Computed values

At the r2SCAN+rVV10 level, Sn₂Mo₂Se₇S (Pm, No. 6) (remark: doubtful: it includes the strain energy of another functional's geometry) shows a formation energy referenced to the P21/m phases of SnMoSe₄ and SnMoS₄ of 21.29 meV/atom.
According to MACE-MPA-0 (machine-learned potential), SnMoSe₂S₂ (Pm, No. 6) (remark: doubtful: it includes the strain energy of another functional's geometry) has a formation energy referenced to the P21/m phases of SnMoSe₄ and SnMoS₄ of 7.882 meV/atom.
According to MACE-MPA-0 (machine-learned potential), SnMoSeS3 (Pm) (remark: doubtful: it includes the strain energy of another functional's geometry) has a formation energy referenced to the P21/m phases of SnMoSe₄ and SnMoS₄ of 2.628 meV/atom.